Calculated properties

## VO in Pmmn, (121)-oriented surface
r2SCAN+U results
surface energy: 2.0 J/m2

## La2BeGa2O7 in P-421m, (101) surface
DFT (r2SCAN) results
surface energy: 1.2 J/m2

## VS3 in P2_1/m, (10-1)-oriented surface
r2SCAN+D4 results
surface energy: 0.4 J/m2

## Sc5GeTe4 in I4/m, (110)-oriented surface
DFT (PBEsol) results
surface energy: 0.6 J/m2